Calculated properties

## PtIrGe2 (Pmc21), -0.8% biaxial strain in the (001) plane
PET-OMat-S (machine-learned potential) results
E(ε) − E(0): 1.447 meV per atom
average in-plane stress (tensile positive): -1.810 GPa

## Cs2Sn2Br3I3 (Pmmm), -1.5% biaxial strain in the (001) plane
MACE-MPA-0+D3(BJ) (machine-learned potential) results
E(ε) − E(0): 3.324 meV per atom
average in-plane stress (tensile positive): -0.848 GPa

## cadmium metastannate (R32), +1.6% biaxial strain in the (11-20) plane
CHGNet 0.3.0 (machine-learned potential) results
E(ε) − E(0): 2.586 meV per atom
average in-plane stress (tensile positive): 1.931 GPa

## tetragonal silver mercuric iodide, +2.4% biaxial strain in the (001) plane, other dimensions held
GFN1-xTB (tight binding) results
E(ε) − E(0): 3.645 meV per atom
average in-plane stress (tensile positive): 0.598 GPa

## ordered In0.75Al0.25Sb (Cm), +2% biaxial strain in the (010) plane
DFT-PBEsol results
E(ε) − E(0): 6.707 meV per atom
average in-plane stress (tensile positive): 1.641 GPa

## Cd2Hg2S3Se (P3m1), +2% biaxial strain in the (10-10) plane
DFT (r2SCAN) results
E(ε) − E(0): 4.855 meV per atom
average in-plane stress (tensile positive): 1.469 GPa

## YGa3O6 (R3), -3% biaxial strain in the (0001) plane
r²SCAN+D3(BJ)-ATM results
E(ε) − E(0): 26.65 meV per atom
average in-plane stress (tensile positive): -13.90 GPa

## ordered Mg0.5Zn0.5O (P3m1), +3% biaxial strain in the (0001) plane, other dimensions held
PET-MAD-S 1.6 (machine-learned potential) results
E(ε) − E(0): 19.55 meV per atom
average in-plane stress (tensile positive): 8.316 GPa

## ordered Ni3Ge0.5Si0.5 (P4/mmm), -2.4% biaxial strain in the (001) plane
PET-OMat-S (machine-learned potential) results
E(ε) − E(0): 13.12 meV per atom
average in-plane stress (tensile positive): -8.326 GPa

## ZrNbN2 (Imma), +1% uniaxial strain along [100], other dimensions held
PET-OMat-S (machine-learned potential) results
E(ε) − E(0): 1.404 meV per atom
uniaxial stress (tension positive): 3.873 GPa

## Bi3Sb5 (R3m), -1.5% biaxial strain in the (0001) plane
DFT-PBEsol results
E(ε) − E(0): 4.206 meV per atom
average in-plane stress (tensile positive): -1.414 GPa

## Ta2NbMoSe8 (Imm2), +1.2% biaxial strain in the (010) plane
PBE+D3(BJ) results
E(ε) − E(0): 3.405 meV per atom
average in-plane stress (tensile positive): 2.292 GPa

## zirconium(IV) oxide (P42/nmc), -0.5% uniaxial strain along [110]
DFT-PBE results
E(ε) − E(0): 0.352 meV per atom
uniaxial stress (tension positive): -1.933 GPa

## In2Ga2Sb3P (R3m), +2% biaxial strain in the (0001) plane
PET-OMat-S (machine-learned potential) results
E(ε) − E(0): 6.489 meV per atom
average in-plane stress (tensile positive): 1.666 GPa

## CoNiGeSi (Pmm2), +0.8% uniaxial strain along [001]
PET-OMat-S (machine-learned potential) results
remark: doubtful: it relaxed to a cell whose proportions differ from the given one's by over 8%
E(ε) − E(0): 0.495 meV per atom
uniaxial stress (tension positive): 1.814 GPa

## A-type Y2O3 (P-3m1), +3% biaxial strain in the (11-20) plane
MS2 results
E(ε) − E(0): 14.42 meV per atom
average in-plane stress (tensile positive): 5.896 GPa

## TiSiC2 (P3m1), +4.5% uniaxial strain along [1-100], other dimensions held
DFT (r2SCAN) results
remark: doubtful
E(ε) − E(0): 24.57 meV per atom

## ordered Zr0.5Ti0.5Se2, freestanding sheet, -1% biaxial strain in its plane
PET-OMAD-S (machine-learned potential) results
E(ε) − E(0): 1.614 meV per atom
avg. in-plane σ_2D (tension > 0): -0.706 N/m

## barium hydride iodide (P4/nmm), +3.38% shear strain between [100] and [001]
PET-OMAD-S+D3(BJ) (machine-learned potential) results
E(ε) − E(0): 1.872 meV per atom
shear stress τ: 0.677 GPa

## rock-salt barium monosulfide, +2% uniaxial strain along [001]
DFT-PBE results
E(ε) − E(0): 3.229 meV per atom
uniaxial stress (tension positive): 1.507 GPa

## marcasite-type osmium diphosphide, +1% uniaxial strain along [100]
MACE-MPA-0 (machine-learned potential) results
E(ε) − E(0): 1.330 meV per atom
uniaxial stress (tension positive): 2.871 GPa

## Ba2SrTi3O9 (Cmmm), -2.25% uniaxial strain along [001]
rigid-ion Morse (force field) results
E(ε) − E(0): 3.049 meV per atom
uniaxial stress (tension positive): -3.525 GPa

## Ni5Al3 (Cmmm), -1% biaxial strain in the (001) plane
PET-OMat-S (machine-learned potential) results
E(ε) − E(0): 2.088 meV per atom
average in-plane stress (tensile positive): -2.884 GPa

## AlSiGeTaO8 (I-4m2), -0.5% biaxial strain in the (001) plane
DFT (r2SCAN) results
E(ε) − E(0): 0.845 meV per atom
average in-plane stress (tensile positive): -2.335 GPa

## HfSn3S3Se5 (Pm), -1.5% biaxial strain in the (001) plane
PBE+D3(BJ) results
E(ε) − E(0): 4.619 meV per atom
average in-plane stress (tensile positive): -2.022 GPa

## dolomite-type SrB2SnO6, +3% biaxial strain in the (0001) plane, other dimensions held
PET-MAD-S 1.6 (machine-learned potential) results
E(ε) − E(0): 20.94 meV per atom
average in-plane stress (tensile positive): 8.832 GPa

## manganous sulfide (Cmc21), -0.75% uniaxial strain along [100]
MACE-MPA-0 (machine-learned potential) results
E(ε) − E(0): 0.100 meV per atom
uniaxial stress (tension positive): -0.186 GPa

## K2BaMgP2O8 (P-3m1), -0.5% biaxial strain in the (0001) plane
PET-OMat-S+D3(BJ) (machine-learned potential) results
E(ε) − E(0): 0.451 meV per atom
average in-plane stress (tensile positive): -1.105 GPa

## sinoite (disilicon dinitride oxide), -1% uniaxial strain along [100]
PET-MAD-S 1.6+D3(BJ) (machine-learned potential) results
E(ε) − E(0): 0.996 meV per atom
uniaxial stress (tension positive): -2.713 GPa

## ZrTiN2 (R-3m), -3.6% biaxial strain in the (0001) plane
SevenNet-0 (machine-learned potential) results
E(ε) − E(0): 29.94 meV per atom
average in-plane stress (tensile positive): -12.96 GPa

## CoNiCu (P3m1), -2% uniaxial strain along [1-100]
PET-OMat-S (machine-learned potential) results
E(ε) − E(0): 3.005 meV per atom
uniaxial stress (tension positive): -4.309 GPa

## HfTiGe2Si2 (C2), +0.8% uniaxial strain along [001]
SevenNet-0 (machine-learned potential) results
E(ε) − E(0): 0.537 meV per atom
uniaxial stress (tension positive): 1.342 GPa